Formula & Space group & Case & Method & Result & expt. \\
\hline
CdB2ZrO6 & R-3 & Ge substituting for B, 1 in 8 & vdW-DF-cx & net spin moment of the cell 1 μB; largest spin moment on one atom 0.406 μB & - \\
delta-WN & P-6m2, hexagonal & neutral N-site vacancy, 36-atom cell, W-rich & PBEsol & formation energy -0.56 eV & - \\
ordered In$_{0.5}$Ga$_{0.5}$Sb & P3m1, trigonal & - & LAK & computed band gap 0.00 eV & In0.5Ga0.5Sb (alloy, F-43m): band gap = 0.34 eV \\
NbN & - & (11-20) film, about 9 Å thick, with Ta for the outermost Nb & LDA & work function 4.73 eV & - \\